NiMnGe [Pnma, #62], (001) slab, 3.5 Å slab by r2SCAN meta-GGA => work function Φ 4.08 eV
NiCo3W3NbGe4 [Pm, #6] by r2SCAN meta-GGA => V/N 13.4 Å^3/atom
Al5FeRu4 [P4/mmm, #123] by MACE-MPA-0 (machine-learned potential) => G_VRH 108.8 GPa, E_Hill 264.6 GPa, elastic stiffness coefficient c11 282.5 GPa, elastic stiffness coefficient c12 80.67 GPa, elastic stiffness coefficient c13 92.95 GPa, elastic stiffness coefficient c33 304.4 GPa
AuAg2Pd5 [Cmmm, #65] by PET-MAD-S 1.6 (machine-learned potential) => K0 142 GPa
Zn3Mg4 [P63/m, #176], (0001) slab, 4.6 Å slab by r2SCAN+D3(BJ)-ATM (remark: doubtful) => work function Φ 3.97 eV
CdFr2Se2 [Ibam, #72] by r2SCAN50 => computed widest band gap in the vicinity of the Fermi level 4.751 eV, computed energy separation between the highest filled and lowest empty states 4.751 eV
CoYb3 [Pnma, #62], (100) slab, 14.3 Å slab by GGA-PBEsol => surface energy σ 1.10 J/m²
ZrSc4N4 [I4/m, #87], (100) slab, 10.7 Å slab by GGA-PBEsol => surface energy σ 2.04 J/m²
Sn4AuSb5 [Fmmm, #69] by HSE06 hybrid DFT => computed VBM–CBM gap 0.00 eV
AuPtCa2N [P4/mmm, #123], N-site C, 1-in-8 replacement by HSE06 hybrid DFT => average DOS within approximately ±0.4 eV of the Fermi level 0.344 states/eV per atom
Ga6Al2N5P3 [Pm] by B3LYP => computed widest band gap in the vicinity of the Fermi level 1.350 eV, computed energy separation between the highest filled and lowest empty states 1.350 eV
epsilon-Fe2N-type W2C by BEEF-vdW (remark: doubtful: it includes the strain energy of another functional's geometry) => heat of formation -0.02 eV/atom [measured: W2C (β): formation enthalpy -26 kJ/mol (single crystal)]